Calculated properties

Crystal	Space group	Case	Method	Remark	Result
tantalum vanadium carbide TaVC2	No. 187	-1% uniaxial deformation along [0001]	DFT-PBE	doubtful	mean Fermi velocity 3.891 10⁵ m/s
Ca-Ho-Pd compound CaHoPd2	No. 225	biaxially strained by +1.5% in the (001) plane	DFT-PBEsol	not the ground state	mean Fermi velocity 0.988 10⁵ m/s; spin polarisation near the Fermi level -84.81 %; largest spin moment on one atom 3.532 μB; energy relative to the unstrained cell 2.712 meV/atom; mean in-plane stress, positive in tension 1.552 GPa
NbP	P63/mmc	started as NiAs type	DFT (LDA)	doubtful	mean Fermi velocity 3.137 10⁵ m/s
ruthenium germanide RuGe	No. 194	initially NiAs-type	SCAN	doubtful	mean Fermi velocity 2.071 10⁵ m/s
indium sulfide InS	No. 186	-	rSCAN	-	mean Fermi velocity 4.118 10⁵ m/s
platinum cobalt oxide PtCoO2	No. 166	-	DFT-PBE	-	mean Fermi velocity 5.372 10⁵ m/s
Hf-Al compound HfAl3	No. 221	fixed HfRh3 cell	DFT-PBE	doubtful	mean Fermi velocity 7.930 10⁵ m/s
lanthanum germanide LaGe3	No. 221	-	AM05	doubtful	mean Fermi velocity 6.000 10⁵ m/s